At the DFT-LDA level, MgCdHgSe3 (space group Cm) shows an E_f of -0.62 eV per atom.

At the MACE-MPA-0 (machine-learned potential) level, Sr2TiZrO6 (space group C2/m) shows an E_f of -3.33 eV per atom.